| formula | space group | theory | remark | formation energy referenced to the P63/mmc phases of Al2O3 and In2O3 [meV/atom] |
|---|---|---|---|---|
| Al3In5O12 | No. 44 | SevenNet-0 (machine-learned potential) | doubtful: the cell and its end members may not have kept one structure | 132.1 |